Computed values

- D019 Co3Mo: r²SCAN average Mo Bader charge 0.65 e, average Co Bader charge -0.22 e
- Fe3NiZr2 (space group R-3m, rhombohedral): r²SCAN (remark: metallic, and in good metals electrons carry most of the heat) B/G ratio 1.95, longitudinal wave velocity 5.55 km/s, shear-wave speed cs 3.07 km/s, average speed of sound 3.42 km/s, θ_Debye 417 K, amorphous limit of the lattice thermal conductivity 1.1 W m⁻¹ K⁻¹
- Ag2CuGeS4 (space group Pmn2_1, orthorhombic): r²SCAN Ge–S nearest-neighbor distance 2.24 Å, Cu–S nearest-neighbor distance 2.27 Å, Ag–S nearest-neighbor distance 2.51 Å
- Ba4AuIn2 (space group I4/mmm): r²SCAN magnitude of the In quadrupole coupling constant 292 MHz, highest nuclear quadrupole resonance frequency of indium 48.7 MHz